Compound, System, Theory, Remark, Energy of the activated complex relative to the reactant in the gas phase [eV]
the reaction CH3OH* → CH2OH* + H* on Ir(211) precovered with 1.6 hfac per nm², "1.82 nm² cell, hfac: hexafluoroacetylacetonate", rev-vdW-DF2, this method missed its lab check on clean surfaces' barriers; any barrier to entering the layer is left out, -0.96
reaction Rh(MeCp)(chd)* → Rh(cyclo[C(CH2)CHCHCHCH])(chd)* + H* on Rh(100), "chd: 1,3-cyclohexadiene", r2SCAN+rVV10//rev-vdW-DF2, the same calculation in rev-vdW-DF2 missed its lab check, -1.88